transition-state theory on rev-vdW-DF2//r²SCAN+rVV10 run on clean (110) facet of W, reaction Hf(NEtMe)4 → C12H31HfN4* + H* (by C-H scission; Hf(NEtMe)4 = tetrakis(ethylmethylamido)hafnium) at a full inhibitor layer of butanethiol (bound by BuSH → C4H9S* + ½ H2; 6.1 per nm²), less one molecule per cell,, 1.48 nm² surface unit cell, gas-phase pressure of 10 Pa (remark: not checked against measurements; a higher saddle may lie on the way; the reference layer relaxed to a lower form; with estimated vibrations) finished: Arrhenius activation energy of the reaction from the adsorbed state at 250 °C = 2.44 eV, log10 of the surface reaction rate constant relative to the adsorbed state, k in s⁻¹, T = 250 °C = -14.1, log10 of the back-reaction rate constant in s⁻¹ at 250 °C = 8.7, log10 of the fraction of impinging molecules that react at 250 °C = -29.6
optB88-vdW//r²SCAN+rVV10 run on (111)-oriented TiN terminated by a full monolayer of fluorine instead of the next plane of nitrogen, reaction F* + MoOCl4 → Cl* + MoOFCl3, 0.93 nm² surface unit cell (remark: r2SCAN+rVV10 missed its lab check on barriers; a lower path may exist; a structure isn't fully relaxed; includes a rearrangement of the surface; its electronic state is in doubt; other bonds change too; the path was followed in a higher electronic state; the saddle may be that of another motion) finished: activation energy Ea referenced to the adsorbed state = 0.38 eV